Formula & Space group & System & Functional & Result \\
\hline
CoGaSn & No. 216 & - & RPA@r2SCAN & energy of formation -0.09 eV/atom \\
Sr2FeO2F2 & No. 139 & - & PBEsol+SOC & net moment 0.46 μB/atom \\
Mg2Ga2Se3Te2 & No. 164 & constrained to the Mg2Al2Se3Te2 lattice & HSE06+D3(BJ) & calculated band gap 1.79 eV \\
Fe2NiSn & No. 216 & - & r2SCAN & density of states within about 0.2 eV of the Fermi level 0.412 states/eV per atom; mean Fermi velocity 5.369 10⁵ m/s; spin polarisation near the Fermi level -17.64 %; largest spin moment on one atom 3.021 μB \\
Ti3Mo5 & No. 65 & - & PBEsol & bulk modulus 209 GPa \\
Rb3KI4 & No. 65 & -2% (001) biaxial strain & WC & energy relative to the unstrained cell 2.454 meV/atom; mean in-plane stress, positive in tension -0.432 GPa \\
Ca3STe2 & No. 139 & constrained to the Sr3STe2 lattice & HSE06 & calculated band gap 2.85 eV \\
Ba4Pd3PtTe4 & No. 5 & - & HSE06 & calculated band gap 0.84 eV \\